First-principles data

Formula, Space group, System, Theory, Remark, Result
amorphous In-Zn-O with In:Zn = 1:1, -, "O atom (bonded to 3 In and 1 Zn at 2.10 to 2.24 Å), quenched, defect-free, sample ID 6", HSE06 on r2SCAN geometries, such values missed their lab check; a learned potential made the glass, C_Q(¹⁷O) 2.81 MHz
adsorbate-free cubic-phase TaN(100) with structural distortion, -, "Si atom (in SiH; bonded to H, and to N and 2 Ta of the surface) of reacted SiH3 (split into SiH (on N and Ta) and 2 × H (on Ta)), areal coverage of 0.65 per square nanometer", PBEsol ΔSCF on r2SCAN+rVV10 geometries, "not checked against measurements; the thin slab distorts; the surface is metastable, as it has a lower form; the slab is probably too thin, so it may be 0.4 eV off; other products may be lower", XPS chemical shift of Si 2p3/2 vs. Si bonded to 4 H in SiH4(g) (adsorbate-free surface work function added) -3.90 eV
a 2-atom Nb cluster on α-cristobalite SiO2(101) with 2.4 OSiMe3 and 2.4 OH per nm², -, lowest flat-lying form, r2SCAN+rVV10, may include a change of the surface itself; an atom lies within the surface; the flat form isn't level, "min. d(Nb–Nb), intracluster 2.11 Å; shortest interatomic distance to H in the surface 2.20 Å; Q_Bader of the cluster 0.60 e; total Hirshfeld spin moment of the cluster 0.0 μ_B; cluster/support interaction energy with the isolated cluster kept at its adsorbed geometry (positive for attraction) 1.48 eV"
aqueous-phase reaction between NH2OH and GeH4 forming GeH3(ONH2) and H2, -, "in pure water, 1 M undissociated molecules, continuum solvation only", LC-ωPBE-D3(BJ)/SMD//B3LYP-D4, checked against only a few measurements, G(products) − G(reactants) at 25 °C 14.1 kJ/mol
rhombohedral ZnInGaO4 (indium gallium zinc oxide), R3m, "substitutional K impurity at the In site (K_In), modeled as ordered, q = -2 defects at 1E20/cm³, 300 K, single-mode relaxation-time approximation, no phonon scattering by electrons or holes", r2SCAN + T-matrix and Boltzmann transport, "this method missed its lab check on dopants that give free carriers; the defect's scattering is probably a little low; the real, disordered material conducts heat much less well", frequency below which phonons carry 50% of the heat 1.6 THz; phonon mean-free-path threshold below which 50% of heat conduction occurs 180 nm
amorphous In-Ga-Zn oxide (In:Ga:Zn = 2:1:2), -, "O atom (neighbours Ga at 1.89 Å (which has 4 O), Zn at 1.97 Å (4 O), Zn at 2.01 Å (4 O), In at 2.25 Å (6 O); 3.89 Å from the defect) at an O vacancy (charge +2; the missing O was bonded to 1 In, 1 Ga and 1 Zn; nearest metals Zn at 2.7 Å, Zn at 2.7 Å, Ga at 2.8 Å, In at 3.1 Å and Ga at 3.6 Å)", r2SCAN, "not checked against measurements; a learned potential made the glass; includes a lasting rearrangement of the glass; without the cell's charged background, about 0.2 eV higher per unit of positive charge; with the core hole its sign may differ", initial-state oxygen 1s core-electron binding energy minus its mean value in the film without defects 0.69 eV; defect-induced initial-state shift in the O 1s binding energy of the same atom 1.14 eV
amorphous In-Ga-O with In:Ga = 1:5, -, "O atom (bonded to 1 In and 2 Ga; 3.12 Å from the defect) (the higher in coupling of 2 such) at interstitial H (charge -1; as a hydroxyl; nearest metals Ga at 2.4 Å, In at 2.6 Å, Ga at 2.7 Å, Ga at 2.9 Å and Ga at 2.9 Å)", r2SCAN, "such values missed their lab check; a learned potential made the glass; metals trap two of the electrons, and in HSE06 such forms are almost never as stable as charge +1", C_Q(¹⁷O) 5.79 MHz; quadrupolar asymmetry parameter ηQ 0.08
gaseous NiHCl, -, name: chlorohydridonickel, G0W0@ωB97X-D3(BJ)//ωB97X-D3(BJ), not checked against measurements, "ionisation energy of occupied level 1, counted from the highest, degenerate levels grouped 11.2 eV; ionisation energy of occupied level 2, counted from the highest, degenerate levels grouped 11.3 eV; ionisation energy of occupied level 3, counted from the highest, degenerate levels grouped 11.4 eV; ionisation energy of occupied level 4, counted from the highest, degenerate levels grouped 11.7 eV; ionisation energy of occupied level 5, counted from the highest, degenerate levels grouped 11.8 eV; ionisation energy of occupied level 6, counted from the highest, degenerate levels grouped 12.3 eV"
"breaking of the Cd-S bond in a cluster model of CdS, Cd(OH)(H2O)2-SH, on reaction with HBr in the aqueous phase", -, "1 M pre-complexed etchant, +3 explicit H2O, new metal-ligand bond forms first", PBE0-D3(BJ)/SMD//B3LYP-D4, "this method missed its lab check; the metal has fewer neighbors than in many solids, so may react far more easily than its film; the metal may hold too few waters; ωB97M-V's barriers on metals are below measured ones", Gibbs free energy of activation ΔG‡ at 25 °C for the greatest climb from the reactants or any previously reached minimum 62.7 kJ/mol; common logarithm of the transition-state theory (TST) rate per bond per second with 1 molar pre-associated etchant at 25 °C 1.8
cubic NiSi2 (nickel disilicide), Fm-3m, "CaF2-type, under uniaxial tensile stress along [111]", r2SCAN, not checked against measurements; in r2SCAN an instability sets in before the peak, ε_eng at peak tensile stress 30 %
fourth transition state in the aqueous cleavage of the Si-N bond of Si(NH2)2(OH)-NHSiH3 (a cluster model of silicon nitride) by acid hydrolysis with H3O⁺, -, "6 further explicit waters, etchant at 1 mol/L, associative path; at this point: 2 H transfers", ωB97M-V/SMD//B3LYP-D4, -, Si-N Wiberg bond order (bond to the leaving group) 0.77; IAO atomic charge at the Si centre 1.77 e; partial charge on the leaving nitrogen from intrinsic atomic orbital analysis -1.19 e
orthorhombic ScPtGa, Pnma, -, TASK, not checked against measurements, ballistic conductance per unit area across the (001) plane 0.388 ×10¹⁵ S/m²; ballistic conductance per unit area across the (100) plane 0.629 ×10¹⁵ S/m²; ballistic conductance per unit area across the (010) plane 0.514 ×10¹⁵ S/m²; ballistic conductance per unit area across the (110) plane 0.595 ×10¹⁵ S/m²; ballistic conductance per unit area across the (101) plane 0.582 ×10¹⁵ S/m²; ballistic conductance per unit area across the (011) plane 0.492 ×10¹⁵ S/m²